{"compound": "Sb₂AlNAs₂", "space_group": "P3m1, no. 156", "method": "HSE06", "remark": "without LO-TO splitting", "ω_max(Γ) [1/cm]": 405}
{"compound": "CaCo₂O₆", "space_group": "P3̄1m, no. 162", "system": "+2.25% uniaxial strain along [11-20]", "method": "r2SCAN", "remark": "doubtful: the cells may differ in a second way, such as a distortion that only some of them made, so their differences needn't come from the stated change; without LO-TO splitting", "ω_max(Γ) [1/cm]": 685}
{"compound": "TlSe-type TlInTe2", "space_group": "I4/mcm", "method": "r2SCAN", "remark": "without LO-TO splitting", "ω_max(Γ) [1/cm]": 186}
{"compound": "Ca₄TeSeF₄", "space_group": "Cmmm, no. 65", "system": "+3% biaxial strain in the (001) plane", "method": "HSE06", "remark": "without LO-TO splitting", "ω_max(Γ) [1/cm]": 373}